Simulation summary

Crystal	System	Theory	Remark	Result
gas-phase dissociative electron attachment e⁻ + 1-C6H12 → CH3CH2CHCH2CHCH2⁻ + H	parent molecule: 1-hexene	CCSD(T)//ωB97X-D3(BJ)	not checked against measurements	thermochemical threshold energy at 0 K 4.03 eV
wurtzite AlN co-doped with Be (12.5% of cation sites) and Hf (12.5% of cation sites)	fully relaxed Al36Be6Hf6N48 supercell, one special quasi-random structure	r²SCAN+rVV10	-	mean Bader charge of Al 2.50 e; mean Bader charge of Hf 2.33 e; mean Bader charge of Be 1.73 e; mean Bader charge of N -2.38 e
initially unpassivated ruthenium (0001) surface with chlorine adsorbed to an areal density of 11.9 atoms/nm²	reaction 1/2 Cl2(g) → Cl(surface), 0.76 nm² surface cell	r²SCAN+rVV10	this method missed its lab check	mean reaction energy (from zero up to this coverage) -2.05 eV; mean reaction energy (from 7.9 per nm² up to this coverage) -1.18 eV
addition WOF4(g) + NH3(g) → W(NH2)(OH)F4(g)	-	ωB97M-V//ωB97X-D3(BJ)	not checked against measurements	reaction enthalpy at 298 K 5.5 kJ/mol; Gibbs energy of reaction at 100 °C and 1 bar 59.2 kJ/mol; Gibbs energy of reaction at 200 °C and 1 bar 73.5 kJ/mol; Gibbs energy of reaction at 300 °C and 1 bar 87.4 kJ/mol; Gibbs energy of reaction at 400 °C and 1 bar 101.0 kJ/mol